Simulation summary

Calculations on a vanadium atom occupying a Ti lattice site in ZnPd2Ti (I4/mmm, no. 139) (1 in 8) with hybrid DFT (HSE06) (remark: doubtful: the cells may be in different spin or electronic states, so their differences needn't come from the stated change) yield a spin polarisation of the electronic states near the Fermi level of -0.68 %. Calculations on Zn substituting for Ga in GaAl2Sb3 (P2) (1 in 4) with PET-OMAD-S (machine-learned potential) yield a substitutional energy of 0.47 eV.